[r²SCAN] Mg3Rh2F12 (space group P-42_1m, #113): net spin moment = 0.0 μB per atom
[r²SCAN] Mg11Zn4InS16 (space group I4/mmm, #139): net spin moment = 0.0 μB per atom
[GGA-PBEsol] Pb3UO6 (space group C2/c): net spin moment = 0.0 μB per atom
[r²SCAN] KLaPd2 (space group Pmmn): net spin moment = 0.0 μB per atom
[r2SCAN+rVV10] NaSrAlH2F4 (space group P3, #143): net spin moment = 0.0 μB per atom
[r2SCAN+U] MgV2O6 (space group P-1): net spin moment = 0.0 μB per atom
[r2SCANh] Y8Al15TcN24 (space group P1, #1): net spin moment = 0.0 μB per atom
[r²SCAN] Sc2S3 (space group Pnma): net spin moment = 0.0 μB per atom